ordered Sn<sub>0.2</sub>Si<sub>0.8</sub>C (I-4, no. 82) by GGA-PBE => hole effective mass m<sub>h</sub>* harmonically averaged over directions 0.481 mₑ
alpha-GeSe (Pnma), -0.75% uniaxial strain along [001] by r2SCAN+rVV10 => E<sub>strain</sub> 0.146 meV per atom, σ<sub>uniaxial</sub> (tensile > 0) -0.174 GPa
HfSSe (P3m1, no. 156) by PBE+D3(BJ) => hole effective mass m<sub>h</sub>* harmonically averaged over directions 0.304 mₑ
ReTaW<sub>2</sub> (F-43m, no. 216) by RPBE => average electron speed at the Fermi level 4.956 10⁵ m/s